DFT results

Q: What does r2SCAN ΔSCF on r2SCAN+rVV10 geometries give for a surface Hf atom (bonded to 6 O, and to O of the adsorbate; 1.8 Å below the adsorbate-free surface's top heavy atom) beside intact adsorbed iPrOH on surface-hydroxylated m-HfO₂(-111) (2.3 OH_t and 2.3 OH_br per nm²) (coverage = 0.76/nm2) (remark: its lab check passed, but had no case like this; less sure for a transition metal in a compound)?
A: The XPS chemical shift of Hf 4f7/2 from the substrate component is 0.16 eV, the Hf 4f7/2 core-level shift excluding final-state screening, relative to the same line of the substrate is 0.09 eV and the screening component of the substrate-referenced hafnium 4f7/2 binding-energy shift is 0.07 eV.